DFT results

According to rev-vdW-DF2, In₂BP₃ (I4̄m2, #119) (under biaxial strain of -3.6% in the (001) plane) has an energy relative to the unstrained cell of 21.77 meV/atom and a mean in-plane stress, positive in tension of -4.902 GPa. According to DFT-r2SCAN, VCu₃S₃Se (R3m, #160) (+0.75% uniaxial strain parallel to [112̄0]) has an energy relative to the unstrained cell of 0.212 meV/atom and a uniaxial stress, positive in tension of 0.452 GPa.